First-principles data

* Zn7S5Se2 in C2/m: MACE-MPA-0 (machine-learned potential) (remark: without LO-TO splitting) highest zone-center phonon frequency 252 cm-1
* Fe2Co3PdNi2 in Cmmm: DFT (r2SCAN) (remark: without LO-TO splitting) highest zone-center phonon frequency 282 cm-1
* KCu2AsO4 in I222: DFT-PBEsol (remark: without LO-TO splitting) highest zone-center phonon frequency 713 cm-1
* K2TaRuO6 in Fm-3m: MACE-MPA-0 (machine-learned potential) (remark: not the ground state; without LO-TO splitting) highest zone-center phonon frequency 810 cm-1
* Co2IrNi2Al5 in Amm2: PET-OMat-S (machine-learned potential) (remark: without LO-TO splitting) highest zone-center phonon frequency 392 cm-1
* Cu9Cd2Ge in P4/mmm: MACE-MPA-0 (machine-learned potential) (remark: without LO-TO splitting) highest zone-center phonon frequency 202 cm-1
* Tl2MnF4 in I4/mmm: DFT-PBEsol (remark: without LO-TO splitting) highest zone-center phonon frequency 371 cm-1
* LiAgHgSiTe4 in Pc: SevenNet-l3i5 (machine-learned potential) (remark: without LO-TO splitting) highest zone-center phonon frequency 345 cm-1
* PbZn2Se2Te in P3m1: SevenNet-l3i5 (machine-learned potential) (remark: without LO-TO splitting) highest zone-center phonon frequency 193 cm-1
* Zr6WSb2 in P-62m: PET-OMat-S (machine-learned potential) (remark: without LO-TO splitting) highest zone-center phonon frequency 204 cm-1
* BaAgAlF6 in P312: DFT-PBEsol (remark: without LO-TO splitting) highest zone-center phonon frequency 552 cm-1
* CrIr2Rh in P4/mmm: PET-OMat-S (machine-learned potential) (remark: without LO-TO splitting) highest zone-center phonon frequency 219 cm-1
* ZrTiFe2Ir2Ga2 in P-4m2: MACE-MPA-0 (machine-learned potential) (remark: without LO-TO splitting) highest zone-center phonon frequency 224 cm-1
* Au7Ag2 in P-31m: EAM (force field) (remark: without LO-TO splitting) highest zone-center phonon frequency 150 cm-1
* GdYSb2 in R-3m: PET-OMat-S (machine-learned potential) (remark: without LO-TO splitting) highest zone-center phonon frequency 160 cm-1
* ZrPo in P63/mmc, +0.5% uniaxial strain along [1-100]: hybrid DFT (HSE06) (remark: without LO-TO splitting) highest zone-center phonon frequency 178 cm-1
* HfPt6Ge6 in P6/mmm: PET-OMat-S (machine-learned potential) (remark: without LO-TO splitting) highest zone-center phonon frequency 255 cm-1
* Sc2Ru4GaTl in P4/mmm: PET-MAD-S 1.6 (machine-learned potential) (remark: without LO-TO splitting) highest zone-center phonon frequency 270 cm-1
* HoSCl in Pmmn: CHGNet 0.3.0+D3(BJ) (machine-learned potential) (remark: without LO-TO splitting) highest zone-center phonon frequency 224 cm-1
* C18H19F2FeN6O3S2 in Cc: rVV10 (remark: without LO-TO splitting) highest zone-center phonon frequency 3490 cm-1
* Ni7Al in Fm-3m: SevenNet-0 (machine-learned potential) (remark: without LO-TO splitting) highest zone-center phonon frequency 324 cm-1
* InGa3B4Se8 in P3m1: MACE-MPA-0+D3(BJ) (machine-learned potential) (remark: without LO-TO splitting) highest zone-center phonon frequency 661 cm-1
* Fe2Co2Pt5Au3 in Cm: PET-OMat-S (machine-learned potential) (remark: without LO-TO splitting) highest zone-center phonon frequency 205 cm-1
* AgAu3Ge in C2/c: DFT (r2SCAN) (remark: without LO-TO splitting) highest zone-center phonon frequency 147 cm-1
* Mg8S5Se2Te in P3m1: PET-OMat-S (machine-learned potential) (remark: without LO-TO splitting) highest zone-center phonon frequency 378 cm-1
* SrZrN2 in R-3m: DFT-PBEsol (remark: without LO-TO splitting) highest zone-center phonon frequency 586 cm-1
* TiCu6Al6 in Immm: PET-OMat-S (machine-learned potential) (remark: without LO-TO splitting) highest zone-center phonon frequency 360 cm-1
* Ta2MoSi2 in P4/mbm: DFT-PBEsol (remark: without LO-TO splitting) highest zone-center phonon frequency 475 cm-1
* Mn4SiC2As in P-6m2: PET-OMat-S (machine-learned potential) (remark: not the ground state; without LO-TO splitting) highest zone-center phonon frequency 576 cm-1
* Cd3Hg2S3Te2 in I-4m2: Stillinger-Weber (force field) (remark: without LO-TO splitting) highest zone-center phonon frequency 372 cm-1
* MgZnPbVO6 in R3: PET-OMat-S (machine-learned potential) (remark: without LO-TO splitting) highest zone-center phonon frequency 709 cm-1
* PtNi3Cu2 in P-3m1: EAM (force field) (remark: without LO-TO splitting) highest zone-center phonon frequency 297 cm-1